Simulation summary

According to PET-MAD-S 1.6 (machine-learned potential), CaIn4La (Imm2) has a formation enthalpy of -0.64 eV/atom.
At the HSE06 hybrid DFT level, Ge2Mn2Y (I4/mmm) shows a formation enthalpy of -0.55 eV/atom.